ordered PbS0.25Se0.75 in Pmm2, no. 25; DD-r2SCANH; calculated maximum gap around the Fermi energy: 0.746 eV; calculated HOMO-LUMO gap: 0.746 eV
CdCu2SiS3Te in Cm, no. 8, P-for-S substitution (P_S) (site 1 of 2), 1 out of 12; r2SCAN+D4; calculated maximum gap around the Fermi energy: 0.945 eV; calculated HOMO-LUMO gap: 0.000 eV
CoAuK2O4 in Pm, no. 6, Ni-for-Co substitution (Ni_Co), 1 out of 4; SOGGA11 (remark: doubtful); calculated maximum gap around the Fermi energy: 0.609 eV
MnLi2Br5 in Cm, no. 8, Ni-for-Mn substitution (Ni_Mn), 1 out of 4; HSE06; calculated maximum gap around the Fermi energy: 1.271 eV; calculated HOMO-LUMO gap: 1.271 eV; total magnetic moment per cell: 3 μ_B; largest single-site spin moment (m_max): 4.013 μ_B